Calculated properties

Formula  Symmetry  System  Theory  Remark  Result
SnSi2Ge3  P3m1, #156  biaxially strained by -1% in the (0001) plane  GFN1-xTB (tight binding)  -  volume 24 Å³ per atom
HgCd2STe2  Imm2, #44  -  GW (G₀W₀@HSE06)  -  calculated smallest direct gap 1.081 eV
ZnPt4Cd3  I4/mmm, #139  -  HSE12  -  calculated band gap 0.0 eV
TeAsF  P3m1, #156  -  rVV10  doubtful: it relaxed to a cell whose proportions differ from the given one's by over 8%; without LO-TO splitting  highest zone-center phonon 244 cm⁻¹
Bi4SnS7  P-3m1, #164  under uniaxial strain of +2.4% in the [11-20] direction  LDA (VWN)  -  calculated smallest direct gap 0.511 eV
W3TaCN3  Pmm2, #25  -  PET-OMat-S (machine-learned potential)  -  shear modulus (Hill average) 198.2 GPa; Young's modulus (Hill average) 502.9 GPa; Poisson's ratio (Hill average) 0.269; longitudinal speed of sound in a polycrystal 6.367 km/s; transverse speed of sound in a polycrystal 3.581 km/s; elastic Debye temperature 540.7 K
Sc2HfMn  P4/mmm  -  HSE06 hybrid DFT  -  calculated band gap 0.0 eV
AgAuIn4  P4/mmm  -  OFR2  doubtful: it includes the strain energy of another functional's geometry  formation energy -0.2 eV per atom
NiRhCaGe2  I-4m2, #119  -  HSE06 hybrid DFT  -  formation energy -0.7 eV per atom
MoTiGeC3  P3m1, #156  -  DFT-LDA  -  density of states within about 0.4 eV of the Fermi level 0.193 states/eV per atom
RhB  I4/mmm, #139  -  DFT (PBEsol)  doubtful: it relaxed to a cell whose proportions differ from the given one's by over 8%  volume 12 Å³ per atom
ZnAuRuZr  Pmmm, #47  -  rev-vdW-DF2  -  calculated band gap 0.0 eV